Q: What does r²SCAN+rVV10 give for La₂ZnRhSe₆ [#166]?
A: The magnetization M is 0.0 Bohr magnetons per atom.